| compound | symmetry | system | functional | remark | result |
|---|---|---|---|---|---|
| an O vacancy near the interface of amorphous ZrO2 on amorphous Al2O3 | - | 0.1 Å into the amorphous Al2O3 from interface 1, total charge +2, reaction: H in the O vacancy + H on a nearby anion → the vacancy + H2 | HISS | one path at one site in one model; not checked against measurements | forward barrier 1.35 eV; reverse barrier 0.44 eV; reaction energy (final less initial state) 0.90 eV |
| clean Si(001)-(2×1) under +1.5% biaxial strain | - | reaction PH3(g) → PH2* + H* (dissociative adsorption) at the two atoms of one dimer (bare Si and bare Si), 2.44 nm² surface cell | rev-vdW-DF2//r²SCAN+rVV10 | r2SCAN+rVV10 missed its lab check on barriers | activation barrier (from the adsorbed state) 0.65 eV; transition-state energy (relative to the separated reactants) -0.49 eV; reverse barrier 1.70 eV |
| 3C-SiC | F-43m | Se on C's site, in its lowest form at each charge | r2SCAN | not checked against measurements | isotropic principal value of the elastic dipole (positive if it expands the crystal) (charge +2, Fermi level at the valence band top) 19.4 eV |
| α-quartz SiO$_{2}$ | - | $\mathrm{Mg_{Si}}$-$\mathrm{N_{O}}$ pair, charge +2, C1 symmetry, local vibrational mode: the only one, mainly a stretch of O-N | r2SCAN | its lab check passed, but had no case like this; may lie within the host's longitudinal optical band | harmonic wavenumber 1270 cm-1; harmonic wavenumber (¹⁵N in place of ¹⁴N at the defect's N) 1251 cm-1; harmonic wavenumber (¹⁸O in place of ¹⁶O at an O 1.28 Å from the defect's N) 1243 cm-1 |
| non-crystalline Al$_{2}$O$_{3}$ with 7.2 surface OH groups per square nanometer | - | reaction [C6H5N]H* + Mo(NMe2)4 → [C6H5N]Mo(NMe2)3* + HNMe2 (Mo(NMe2)4 = tetrakis(dimethylamido)molybdenum) at a full inhibitor layer of aniline (bound by aniline + OH* → C6H6N* + H2O; 4.5 per nm²), 1.11 nm² slab cell, gas phase at 10 Pa | transition-state theory on r²SCAN+rVV10 | not checked against measurements; from a constrained structure, not a true saddle; one patch of a glass that a learned potential made; the slab has a lower form; with estimated vibrations | Arrhenius activation energy of the reaction from the adsorbed state (250 °C) 5.89 eV; log10 of the prefactor of the reaction from the adsorbed state in s⁻¹ (250 °C) 9.4; log10 of the rate constant of the reaction from the adsorbed state in s⁻¹ (250 °C) -47.4; log10 of the reaction probability per collision (250 °C) -60.7 |
| [Sn(NH$_{2}$OH)(OH)$_{4}$(H$_{2}$O)] species in an aqueous medium | - | distorted octahedral, singlet, ligand bound by 1 amine N, protonated at O on N; ligand, in any protonation state: hydroxylamine | ωB97M-V/SMD//B3LYP-D4 with no outer waters | - | HOMO energy -10.622 eV; LUMO energy (may be a diffuse state) 0.289 eV; continuum solvation energy -159.0 kJ/mol; dipole moment 9.50 D |
| adsorbate-free Co(0001) surface | - | ordered monolayer of the phosphonic acid C11H25O4P (R-PO(OH)2 → RPO3H* + ½ H2, R = 11-hydroxyundecyl), molecular coverage 3.81 nm⁻², 1 per periodic cell | BEEF-vdW on rev-vdW-DF2 geometries | not checked against measurements | reaction energy per molecule (from the uncoated surface and the gas, negative if favourable) -1.73 eV; work function of the uncoated surface 5.14 eV |
| product adduct in the gas-phase ligand-exchange reaction of Ga(CH$_{3}$)$_{3}$ with AlI$_{3}$ to give Ga(CH$_{3}$)$_{2}$I and Al(CH$_{3}$)I$_{2}$ | - | 2S+1 = 1 | ωB97X-D3(BJ) | - | Ga-C distance (bond that the reaction breaks) 4.42 Å; Ga-C Mayer bond order (bond that the reaction breaks) 0.00; Al-I distance (bond that the reaction breaks) 2.61 Å; Al-I Mayer bond order (bond that the reaction breaks) 0.73; Ga-I distance (bond that the reaction forms) 2.70 Å; Ga-I Mayer bond order (bond that the reaction forms) 0.53 |
| amorphous In-Ga-O with In:Ga = 1:1 | - | 10 O atoms (those within 4 Å of the defect) at an O vacancy (charge +2; the missing O was bonded to 2 In and 1 Ga; nearest metals In at 2.2 Å, In at 2.2 Å, Ga at 2.3 Å, Ga at 3.5 Å and Ga at 3.5 Å) | r2SCAN | not checked against measurements; a learned potential made the glass; without the cell's charged background, about 0.2 eV higher per unit of positive charge | mean initial-state O 1s binding-energy shift (relative to the same atoms without the defect) 0.32 eV |
| amorphous InGaZnO4 | - | Zn atom (neighbours O at 1.93, 1.95, 1.97 and 2.11 Å; nearest metal Ga at 2.87 Å; 2.52 Å from the defect) at interstitial H (charge +1; as a hydroxyl; nearest metals Zn at 2.5 Å, Zn at 2.5 Å, In at 2.6 Å, In at 2.8 Å and In at 3.1 Å) | r2SCAN | such values missed their lab check; a learned potential made the glass; includes a lasting rearrangement of the glass; the sign means little, as η is near 1 | quadrupole coupling C_Q of ⁶⁷Zn 20.3 MHz; field-gradient asymmetry η 0.87 |
| MoNiP$_{2}$ | P6$_{3}$/mmc, no. 194 | - | r²SCAN + Boltzmann transport with electron-phonon scattering | this method missed its lab check on Hall coefficients for a constant mean free path | ordinary weak-field Hall coefficient at 295 K (negative if electron-like) (field along a) 5.58 ×10⁻¹⁰ m³/C; ordinary weak-field Hall coefficient at 295 K (negative if electron-like) (field along c) -8.00 ×10⁻¹⁰ m³/C; ordinary weak-field Hall coefficient at 295 K (negative if electron-like) (averaged over directions) 1.05 ×10⁻¹⁰ m³/C; phonon-limited Hall mobility at 295 K (from the means over directions) 4.9 cm²/(V s) |
| amorphous TiO2 with 4.1 OH per nm² | - | reaction O-H* + MoCl5 → O-MoCl4* + HCl at a full inhibitor layer of 3-hexyne (bound by hexyne + H* → C6H11*; 2.7 per nm²), less one molecule per cell,, 1.46 nm² cell | r²SCAN+rVV10 | an unconfirmed saddle; its electronic state is in doubt; one patch of a glass that a learned potential made | Bader charge of the reacting O atom at the transition state -1.09 e; Bader charge of the reacting H atom at the transition state 0.52 e; Bader charge of the reacting Mo atom at the transition state 2.17 e; Bader charge of the reacting Cl atom at the transition state -0.52 e |
| AlN (10-10) surface, bare before adsorption, with 13.0 × 10¹⁴ Cl atoms/cm² adsorbed | - | reaction 1/2 Cl2(g) → Cl(surface), 0.93 nm² surface cell | r²SCAN+rVV10 | not checked against measurements; a rebuilt layer, which a real surface needn't reach | mean reaction energy (from zero up to this coverage) -1.30 eV; mean reaction energy (from 8.6 per nm² up to this coverage) -0.57 eV |
| ordered Hf$_{0.5}$Zr$_{0.5}$O$_{2}$ | Pc, no. 7 | point defect $\mathrm{Al_{Hf}}$, polar orthorhombic phase, Hf and Zr in alternate (001) planes, charge 0, spin 1/2, about C1 symmetry, nucleus: O with 1 Al at 1.97 Å, 1 Zr at 2.40 Å and 1 Hf at 2.44 Å, with the most spin | r²SCAN on HSE06 geometries | a lower, rearranged state exists; in a test radical the isotropic part was over 25% off the all-electron value | isotropic ¹⁷O hyperfine coupling a -93.8 MHz; axial ¹⁷O hyperfine coupling b (A∥ = a + 2b) -113 MHz |
| hydrogen-covered Si$_{0.75}$Ge$_{0.25}$ (001) surface with 2×1 periodicity, apart from the reaction site, with in-plane lattice constrained to silicon (ε = −1.0%) | - | reaction Ge2H6(g) → GeH3* + GeH3* (dissociative adsorption) at the two atoms of one dimer (bare Ge and bare Ge), 2.36 nm² surface cell | HSE06-D3(BJ)//r²SCAN+rVV10 with a ωB97M-V cluster correction | r2SCAN+rVV10 missed its lab check on barriers; one random arrangement of the alloy; other bonds change too; the product isn't quite the equation's | reverse barrier 1.34 eV |
| gas-phase reaction BiCl2(OtBu) → BiCl2 + OtBu | - | - | a collision-limit estimate on r²SCAN-D4//PBE0-D3(BJ) | not checked against measurements | log10 of an upper bound on the high-pressure rate constant in s⁻¹ (200 °C) -7.3; log10 of an upper bound on the high-pressure rate constant in s⁻¹ (300 °C) -2.6; log10 of an upper bound on the high-pressure rate constant in s⁻¹ (400 °C) 0.7 |